## formation of Al(CH3)* and N(CH3)2* from Al(N(CH3)2)(CH3)* on the Al3Ti(110) surface terminated by aluminum
rev-vdW-DF2 results
remark: this method missed its lab check
forward activation barrier from the adsorbed reactant: 0.78 eV

## O-transfer step from adsorbed CCHCHC(C)O to the Ir(211) surface, CCHCHC(C)O* → CCHCHCC* + O*
RPBE//rev-vdW-DF2 results
remark: the barrier may be far too high, as the path may not begin at the reactant's lowest pose
forward activation barrier from the adsorbed reactant: 1.39 eV